{"formula": "Co3NiCu2", "sg": "P-6m2", "case": "(11-20) surface, 6.2 Å film", "xc": "HISS", "remark": "doubtful: the run may have ended in a false, metastable or unconverged electronic or spin state", "workfunction [eV]": 4.2}
{"formula": "MnSnSe4", "sg": "P2/m", "case": "sheet, 3 layers", "xc": "r2SCAN+rVV10", "remark": "doubtful", "workfunction [eV]": 5.9}
{"formula": "(100)-oriented YCu₄As₂ surface", "sg": "P4₂/mnm", "case": "film 3.7 angstroms in thickness", "xc": "PBEsol", "workfunction [eV]": 4.3}
{"formula": "(101̄0)-oriented NiAs-type cobaltous sulfide surface", "case": "film 11.4 angstroms in thickness", "xc": "r2SCAN+rVV10", "workfunction [eV]": 5.3, "experiment": "CoS (P63/mmc): work function = 4.21 eV (powder, UPS)"}
{"formula": "TaMoSi", "sg": "Ima2", "case": "(010) surface, 12.0 Å film", "xc": "r²SCAN", "workfunction [eV]": 3.9}
{"formula": "(100)-oriented Mg₄LaIr₂ surface", "sg": "P4₂/mnm", "case": "film 8.4 angstroms in thickness", "xc": "vdW-DF-C09", "workfunction [eV]": 3.4}
{"formula": "(110)-oriented V₂MoCr surface", "sg": "Fm3̄m", "case": "film 12.6 angstroms in thickness", "xc": "r²SCAN", "workfunction [eV]": 4.7}
{"formula": "Au3Sn2Bi", "sg": "P21/m", "case": "(010) surface, 4.2 Å film", "xc": "WC", "remark": "doubtful", "workfunction [eV]": 4.2}
{"formula": "(100)-oriented Sc₂HfGe₂ surface", "sg": "P4/mbm", "case": "film 7.1 angstroms in thickness", "xc": "HSEsol", "workfunction [eV]": 3.7}
{"formula": "Ca2Cu2Sn", "sg": "C2/c", "case": "(010) surface, 5.6 Å film", "xc": "HISS", "workfunction [eV]": 2.7}
{"formula": "HfTi2MoN4", "sg": "P-3m1", "case": "(11-20) surface, 7.3 Å film", "xc": "r²SCAN", "workfunction [eV]": 3.5}
{"formula": "(100)-oriented SnGeSSe surface", "sg": "Pmmn", "case": "film 9.9 angstroms in thickness", "xc": "LDA", "workfunction [eV]": 4.4}